Simulation summary

formula & space group & system & theory & remark & result & expt. \\
\hline
corundum-type Mg4Ta2O9 & - & - & DFT-PBE & doubtful: it includes the strain energy of another functional's geometry & E_f -2.87 eV per atom & - \\
orthorhombic ZnGaAlO4 & Imma & +4.5% biaxial strain in the (100) plane, other dimensions held & DFT (LDA) & - & E(ε) − E(0) 55.28 meV/atom; half-trace of the in-plane stress tensor (compression negative) 18.35 GPa & - \\
trigonal Zn3SSeTe & P3m1 & - & DFT-HSE06 & - & calculated minimum direct band gap 1.399 eV & - \\
BaSrNb2O6 & P4/mmm & - & DFT-PBE & - & near-Fermi-level density of states (DOS, window half-width ≈ 0.2 eV) 0.265 states/eV per atom & - \\
cubic Eu4PtGa12 & Im-3m & - & PBE+U & - & cell length a 8.905 angstrom & - \\
rhombohedral LiNbSe3 & R-3c & at 16 GPa & DFT-PBEsol & - & cell length a 6.517 angstrom; c 15.02 angstrom; density 6.071 g cm⁻³; mean distance to the closest neighbouring atom 2.344 angstrom; ⟨dNN⟩ (Se site, 3-fold coordination) 2.405 angstrom & - \\
hexagonal Cs3AuTe & P63/mmc & - & DFT-PBE & - & electron effective mass m* 0.57 m_0 & - \\
tetragonal BaTiO3 & P4mm & at 8 GPa & PET-OMAD-S (machine-learned potential) & - & lowest zone-center optical phonon frequency (negative if imaginary) -38.45 cm-1 & - \\
cubic VO2 & Fm-3m & at 6 GPa & DFT-PBEsol & - & near-Fermi-level density of states (DOS, window half-width ≈ 0.2 eV) 0.636 states/eV per atom; Fermi-surface average of vF 1.510 10⁵ m/s; spin polarization ratio near the Fermi energy 100 %; maximum local spin moment 1.084 Bohr magnetons & - \\
sphalerite ZnTe & - & - & WC & - & calculated band-gap energy 0.94 eV & band gap 2.25 eV (cubic, 300 K) \\
trigonal HfSn4S10 & P-3m1 & - & DFT (LDA) & doubtful: it includes the strain energy of another functional's geometry & E_f -0.75 eV per atom & - \\
ZrNb3C4 & R-3m & +2% biaxial strain in the (0001) plane, other dimensions held & DFT-PBEsol & - & near-Fermi-level density of states (DOS, window half-width ≈ 0.2 eV) 0.342 states/eV per atom; E(ε) − E(0) 18.55 meV/atom; half-trace of the in-plane stress tensor (compression negative) 12.92 GPa & - \\
tetragonal IrVO4 & P-421m & - & DFT-PBE & - & volume per atom 10.5 Å³/atom & - \\
hexagonal HfS2 & P63mc & - & DFT (LDA) & - & E_f -1.78 eV per atom & - \\
SnC7 & P-43m & - & PET-OMAD-S+D3(BJ) (machine-learned potential) & without LO-TO splitting & maximum zone-center phonon frequency (no LO-TO splitting) 1139 cm-1 & - \\
In2Ga2P3Sb & Amm2 & - & DFT-PBE & - & cell length a 4.183 angstrom; length of lattice vector b 8.320 angstrom; c 11.91 angstrom; density 4.678 g cm⁻³; mean distance to the closest neighbouring atom 2.497 angstrom; shortest P–neighbor distance in the first coordination shell 2.408 angstrom & - \\